Simulation summary

DFT (PBEsol) gives a neutral fluorine interstitial defect in RbSbTe2 (space group R3m) (simulation box of 28 atoms) a max. displacement of host atoms of 0.086 Å.